Calculated properties

[HSE06+D3] C12Cl8N4S2 (C2/m, #12), under 1 GPa: computed VBM–CBM gap = 1.03 eV